Within GGA-PBE, VMn2Sn (Ama2) (remark: doubtful) is found to have a net spin moment of 0.73 μB/atom.